Calculated properties

r2SCAN meta-GGA gives an O atom (bonded to 1 In and 2 Ga; 4.00 Å from the defect) at interstitial H (charge +1; as a hydroxyl; nearest metals Zn at 2.5 Å, Zn at 2.5 Å, In at 2.6 Å, Zn at 2.7 Å and Ga at 3.1 Å) in am-InGaZnO4 (remark: such values missed their lab check; a learned potential made the glass; includes a lasting rearrangement of the glass) a ¹⁷O quadrupolar coupling constant C_Q of 5.01 MHz and an electric field gradient asymmetry parameter of 0.59.